DFT results

Compound & Case & Theory & Remark & Bond length Rh-H [Å] & Shortest bond length Rh-Rh [Å] & Longest bond length Rh-Rh [Å] \\
\hline
clean Rh(111) surface & surface Rh atom (bonded to H and 9 Rh; level with the adsorbate-free surface's top heavy atom) beside the adsorbed product of the step Pt(MeCp)Me3 → Pt(MeCp)Me2* + Me*, surface coverage 1.01 nm⁻² & r2SCAN+rVV10 & the product may have lower forms & 1.92 & 2.66 & 2.72 \\